DFT results

Crystal	Space group	Method	Result
N4S4O3	Fmm2	r2SCAN+D4	computed bandgap energy 1.19 eV
CaF2	Fm-3m	an estimate of Eu²⁺'s light (r2SCAN+U ΔSCF and a learned potential's force constants)	predicted Stokes shift ΔS for Eu²⁺ 0.12 eV; est. emission FWHM (Eu²⁺, 300 K) 145 meV